Simulation summary

According to HSE06, TiLi4O4 (Cmcm) has a magnetic moment of 0.0 μB/atom.
At the r²SCAN+rVV10 level, W5NiSi10P20 (Cmc21) shows a magnetic moment of 0.0 μB/atom.
At the r²SCAN+rVV10 level, Ta4S9 (Pmma) shows a magnetic moment of 0.0 μB/atom.
At the r²SCAN level, Ir7Al6Si8 (Im-3m) shows a magnetic moment of 0.0 μB/atom.
At the r²SCANh level, Zn3Be8GaTe12 (P1) shows a magnetic moment of 0.0 μB/atom.
According to r²SCAN, TlTcFe2 (Cmcm) (remark: the magnetic order is undecided) has a magnetic moment of 1.4 μB/atom.
According to r²SCAN+rVV10, HfCl4 (P2/c) has a magnetic moment of 0.0 μB/atom.
According to r²SCAN+rVV10, Sc2BiSbO8 (P2) has a magnetic moment of 0.0 μB/atom.